| formula | symmetry | system | method | remark | result |
|---|---|---|---|---|---|
| BaZn2(BO3)2 | P212121 | (001) surface, ending in half a plane of O over Ba, B, O, Zn, 3 O, Zn, BO, BO, Zn, 3 O, Zn, O, B, Ba, 2 O and Ba | r2SCAN | - | surface energy γ 0.90 J m⁻² |
| monoclinic HfO2 | P21/c | Ba on Hf's site next to interstitial F | r2SCAN | Ba_Hf–F_i can rearrange into a lower defect | metastable (-/2-) charge transition level above the VBM 1.61 eV; metastable (2-/3-) charge transition level above the VBM 1.20 eV |
| L21 Cu2TiIn (111) surface | - | half a plane of In termination above Cu | r2SCAN | - | change in distance of the outermost In atoms from the slab midplane on relaxation -0.18 Å |
| monoclinic CaSb10O10S6 | C2/c, No. 15 | O-site vacancy (V_O), 8f site at (0.02, 0.17, 0.48), most favorable growth conditions for the defect | r2SCAN with HSE06 band edges | further charges may be stable; The perfect crystal gains by a distortion that a defect or a carrier set off in another calculation, so it is probably unstable at 0 K, and these numbers are for the undistorted form | formation energy at the VBM for charge state +2 -1.18 eV; formation energy at the VBM for charge state +1 0.14 eV; formation energy at the VBM for charge state 0 1.18 eV |
| rhombohedral MoB2 | - | neutral B-site vacancy (V_B), B-rich growth conditions, 6c site at fractional coordinates (0, 0, 0.33) | r2SCAN | - | formation enthalpy 0.65 eV |
| ZnAl10O16 | R3m | Ni on Zn's site, in the growth that favours it most | r2SCAN with HSE06 band edges | further charges may be stable | defect formation energy E^f for a mid-gap Fermi level 0.45 eV |
| CaCuO2 | P4/mmm | (112) surface, ending in half a plane of O over CaCu, from the bulk band edges | r2SCAN | - | E_vac − E_VBM 4.59 eV |
| bixbyite In2O3 | - | C-Sn pair (C_O–Sn_In) | r2SCAN | C_O–Sn_In(+7) has rearranged away from the named sites; C_O–Sn_In(+7) may not be converged; C_O–Sn_In(+5) may not be converged | (7+/5+) charge transition level above the VBM -0.34 eV |
| BaV2O6 | C2/m | (20-1) surface, ending in O over V, from the bulk band edges | HSE06 | - | E_vac − E_VBM 9.36 eV |
| 33R-SiC (11-20) surface | - | SiC termination above SiC | r2SCAN | - | filled surface-state level above Ev 0.42 eV; lowest empty surface level below the bottom of the conduction band 0.82 eV; tensile surface stress τ averaged over in-plane directions -1.2 N/m |
| half-Heusler ScNiBi (100) surface | F-43m, No. 216 | ScBi termination above Ni | r2SCAN | - | vacuum work function 3.38 eV |
| Ag2NiRhO4 | P2/m | (11-1) surface, ending in 2 O over Ag2NiRh | r2SCAN | - | vacuum work function 4.97 eV |
| Ge0.938Ag0.062S | Pnma, No. 62 | random substitutional alloy | r2SCAN+rVV10 | - | average Ge–S bond length 2.41 Å; average Ag–S bond length 2.67 Å |
| monoclinic CdInI3 | C2/m, No. 12 | - | r2SCAN+rVV10 | - | volume per atom 40.1 Å3/atom |
| GaAs | F-43m | Se migration by the vacancy mechanism, zinc-blende, on As's site, paired with a vacancy of As, charge -2 | r2SCAN | - | three-dimensional migration energy 3.15 eV; highest TS energy among impurity hops 3.04 eV |
| rhombohedral ordered Hf0.75Zr0.25S2 | R-3m, No. 166 | Nb incorporated on the Hf sublattice (Nb_Hf), optimal growth conditions for forming the defect | r2SCAN+rVV10 with HSE06 band edges | - | formation energy at the VBM for charge state +1 -0.33 eV; formation energy at the VBM for charge state 0 0.74 eV; formation energy at the VBM for charge state -1 2.31 eV; formation energy at the VBM for charge state -2 4.18 eV; formation energy at the VBM for charge state -3 6.68 eV |